crystal; case; functional; smallest distance between an titanium atom and any rhodium atom [angstrom]; Q_Bader of solute Ti [e]; change in grain boundary normal expansion with respect to the clean boundary [angstrom]
Ti at the Σ3 (111)[1-10] symmetric tilt grain boundary (coherent twin) in fcc Rh; substituting for Rh, 5.33 solute atoms per nm²; r²SCAN; 2.65; 1.54; 0.02